Simulation summary

According to HSE06 on r2SCAN geometries (VASP), Ge substituting for In at an intrinsic stacking fault (ISF) on (111) in cubic InAs [#216] (in the q = +1 charge state) (remark: not checked against measurements; uncertain by about 0.005 eV from the potential step across the fault) has a dopant segregation energy at the site closest to the fault plane, taken from the side of the polar fault with the lower dopant energy, negative values meaning segregation is favored of 0.027 eV and a dopant segregation energy at the most favorable site near the fault, taken from the side of the polar fault with the lower dopant energy, negative values meaning segregation is favored of -0.001 eV.

At the r2SCAN+rVV10//rev-vdW-DF2 level, the reaction Ir(CH2CHCH2)3(g) + 6 HCHO(g) → Ir(s) + 9/2 C2H4(g) + 6 CO(g) + 9/2 H2(g) (remark: this method missed its lab check, putting depositions too far uphill) shows an electronic contribution to the reaction energy of 2.71 eV, a Gibbs reaction energy at 200 °C, all gases at 1 bar each of -3.67 eV, a Gibbs reaction energy at 300 °C, all gases at 1 bar each of -4.80 eV and a Gibbs reaction energy at 400 °C, all gases at 1 bar each of -5.92 eV.

According to HSE06 on r2SCAN geometries, an O atom (bonded to 2 In and 2 Zn at 1.99 to 2.17 Å) in a-In–Ga–Zn–O with cation ratio In:Ga:Zn = 1:1:4 (quenched structure 4, no defects) (remark: such values missed their lab check; a learned potential made the glass) has a ¹⁷O quadrupolar coupling constant C_Q of 2.46 MHz.

At the RPBE//rev-vdW-DF2 level, Ti(HN(CH3)2)(N(CH3)2)2CpN adsorbed on N/Ti-terminated TiN(100) (remark: the same calculation in rev-vdW-DF2 missed its lab check) shows a reaction energy to form it from solid titanium and gaseous CH4, NH3 and H2 of 12.96 eV.

According to DD-r2SCAN, a Co substitutional on Ga in zinc-blende GaAs [#216] (most favourable atomic arrangement for each defect charge) has a trace of the relaxation volume tensor for q = -1, EF at the VBM of -3.2 Å^3, an Ω_rel for q = -1 with EF at the conduction-band minimum of -21.3 Å^3, a dΔE_f/dε for (001) in-plane biaxial strain (positive in tension), q = -1, εF = 0 at the VBM of 17 meV/% and a rate of change of formation energy with axial tensile strain, stress applied along [110] only, charge -1, electron chemical potential at the valence band maximum of 8 meV/%.

According to DFT (r2SCAN), one F atom replacing one O atom in a-InGaZnO4 cooled at a rate of 270 K ps⁻¹ (net charge +1, threefold-coordinated fluoride, F–Ga distance 1.93 Å, F–Zn distances 2.01 and 2.42 Å) (remark: a learned potential made the glass) has a wavenumber of the highest harmonic normal mode of the defect in a frozen host of 445 cm⁻¹ and a q_Bader of that F of -0.80 e.

At the DFT (r2SCAN) level, an H atom (nearest O at 0.978 and 2.61 Å; its O has Ga at 1.89 Å (which has 4 O), Ga at 2.11 Å (5 O)) at interstitial H (charge 0; as a hydroxyl; nearest metals Ga at 2.4 Å, Ga at 2.6 Å, Ga at 2.6 Å, Ga at 3.2 Å and Ga at 3.2 Å) in non-crystalline Ga2O3 (remark: a learned potential made the glass; this form is never the stable one in HSE06) shows an integrated s spin density within the atom's PAW sphere of -0.002 electrons.

According to r2SCAN + T-matrix and Boltzmann transport, a Cr substitutional on C in 4H-SiC (4H lattice with 1·10²⁰ cm⁻³ off-site Cr_C(k) centers, similar to vacancy-interstitial complexes, q = +1, 3 unpaired electrons each, ignoring phonon scattering by electrons and holes) (remark: this method missed its lab check on dopants that give free carriers; leaves out scattering by the defect's spin or reorientation) has a mean phonon-defect scattering rate at 2 THz (mass perturbation only) of 0.16 ns⁻¹, a mean phonon-defect scattering rate at 3 THz (mass perturbation only) of 0.92 ns⁻¹, a mean phonon-defect scattering rate at 4 THz (mass perturbation only) of 3.7 ns⁻¹, a mean phonon-defect scattering rate at 6 THz (mass perturbation only) of 44 ns⁻¹, a mean phonon-defect scattering rate at 8 THz (mass perturbation only) of 120 ns⁻¹ and a mean phonon-defect scattering rate at 12 THz (mass perturbation only) of 46 ns⁻¹.